Calculated properties

Pt2CuIn in P4/mmm
functional: RPBE
remark: not checked against measurements
ballistic conductance per area (across the (001) plane): 0.541 ×10¹⁵ S/m²
ballistic conductance per area (across the (100) plane): 0.410 ×10¹⁵ S/m²
ballistic conductance per area (across the (110) plane): 0.417 ×10¹⁵ S/m²
ballistic conductance per area (across the (101) plane): 0.502 ×10¹⁵ S/m²
ballistic conductance per area (across the (111) plane): 0.479 ×10¹⁵ S/m²
ballistic conductance per area (mean over all planes): 0.467 ×10¹⁵ S/m²